formula	case	theory	remark	shift of the intensity-weighted mean energy of the oxygen K-edge absorption from the same atom's defect-free value, averaged across 15 sites [eV]	O K-edge absorption centroid shift relative to the same atom without the defect, minimum over 15 sites [eV]	shift in the centre of gravity of the O K-edge absorption with respect to the same atom in the absence of the defect, maximum across 15 sites [eV]	standard deviation (1σ) of the O K-edge absorption centroid shift over 15 sites [eV]
amorphous InGaZnO_x (In/Ga/Zn molar ratio 1/2/1)	hydroxyl's O at interstitial H (charge +1)	LAK with a full core hole on r2SCAN geometries	such values missed their lab check; a learned potential made the glass; some sites include a lasting rearrangement of the glass	0.85	0.36	1.62	0.29